Simulation summary

cubic AuInSb (110) surface (F-43m, cubic), 7.1 Å film by WC → surface energy 0.54 J/m²
SrGa2B2O7 (Cmcm), neutral Ga vacancy, 48-atom cell, from the pure elements by r2SCAN+D3(BJ)-ATM → formation energy 10.41 eV
YScIn2N4 (I-4m2) by WC → computed smallest direct gap 1.184 eV
NbNiAs, (100) slab, about 9 Å thick, with Ge for the outermost As by HSE06 → work function 4.81 eV
rhombohedral Ca4Se3 (R-3m, rhombohedral) by SevenNet-l3i5 (machine-learned potential) → formation energy -1.65 eV per atom
tetragonal Zr5Ti4Ir4 (I4/m, tetragonal) by PET-OMat-S (machine-learned potential) → lowest optical phonon at the zone centre (negative if imaginary) 52.35 cm⁻¹
calcium carbonate-IIIb (100) surface, 8.7 Å film by HISS (remark: doubtful: it includes the strain energy of another functional's geometry) → surface energy 0.42 J/m² [observed: CaCO3 (R-3c): surface energy 0.23 J/m² (experimental)]
orthorhombic Cu2ZnSnSe2Te2 (Fmm2, orthorhombic), neutral Zn-on-Cu antisite defect (Zn(Cu)), 32-atom cell by r2SCAN → mean outward shift of the defect site's first shell of neighbours 0.060 Å, largest shift of a host atom 0.081 Å